First-principles data

| crystal | case | method | remark | reaction threshold energy from thermochemistry at 0 K [eV] |
|---|---|---|---|---|
| gas-phase ion-pair formation e⁻ + SiMe3(NC4H8) → SiMe2(NC4H8)⁺ + CH3⁻ + e⁻ | ligand: pyrrolidino | CCSD(T)//ωB97X-D3(BJ) | not checked against measurements | 9.11 |